crystal & system & functional & remark & outward kinetic energy of escaped bromine (estimated, 6.328 eV recoil) [eV] & outward kinetic energy of escaped bromine (estimated, 8.041 eV recoil) [eV] \\
\hline
reconstructed bare monoclinic HfO$_{2}$(001) with O then replaced by 2 Br at 0.9 per nm² & recoil ejection of Br from the surface, Br sitting 0.69 Å below the top atom, 3-fold coordinated to substrate Hf, kicked straight out along the normal, lateral cell area 1.06 nm², 0 K & r2SCAN molecular dynamics & not checked against measurements & 0.29 & 2.11 \\